SnGeSi₄N₈ (I4̄) / r2SCAN meta-GGA / calculated minimum direct energy gap 3.332 eV
Ba6ZrO8 (Fm-3m) / DFT (PBEsol) / calculated minimum direct energy gap 2.669 eV
B3 AlSb / GW (G₀W₀@PBE) / calculated minimum direct energy gap 2.244 eV [observed: smallest direct gap 2.32 eV (zincblende, 77 K, optical)]
ScLiHfSe4 (Imma) / PBEsol0 / calculated minimum direct energy gap 2.225 eV
C₄H₈N₂S₂ (C2/c), at 2 GPa / HISS / calculated minimum direct energy gap 5.771 eV
SnGeSc₄S₈ (R3m) / mBJ / calculated minimum direct energy gap 1.312 eV
Li₄Bi₂Al₂Se₃S₅ (P1) / HSE06 hybrid DFT / calculated minimum direct energy gap 2.505 eV
C22H12S4 (P-1) / SCC-DFTB+LJ (tight binding) / calculated minimum direct energy gap 1.704 eV
TiGeO₄ (I4̄) / SCAN0 / calculated minimum direct energy gap 7.462 eV
Pb₂SnZnSe₄ (Pm), with the lattice vectors of Pb₂SnZnS₄ / HSE06 hybrid DFT / calculated minimum direct energy gap 1.710 eV / median photon energy hν for optical transitions 4.567 eV
ScGaN2 (P-3m1), on the lattice of InGaN2 / r2SCAN meta-GGA / calculated minimum direct energy gap 1.322 eV
In3Al2Sb3As2 (Cm), -2% biaxial strain in the (001) plane / r2SCAN meta-GGA / calculated minimum direct energy gap 0.537 eV